{"compound": "ordered Sn₀.₄Ge₀.₂Si₀.₄", "space_group": "No. 12", "method": "rev-vdW-DF2", "calculated occupied-unoccupied gap [eV]": 0.000}